DFT results

Within ωB97X-D3(BJ), the TiH(CH3)Cl2 + SiH4 → TiH2(CH3)Cl + SiH3Cl ligand-exchange transition state in the gas phase (on the S = 0 spin surface) is found to have a Ti-Cl distance (breaking bond) of 2.48 Å, a Ti-Cl Mayer bond order (breaking bond) of 0.45, a Si-H distance (breaking bond) of 2.00 Å, a Si-H Mayer bond order (breaking bond) of 0.23, a Ti-H distance (forming bond) of 1.71 Å and a Ti-H Mayer bond order (forming bond) of 0.70.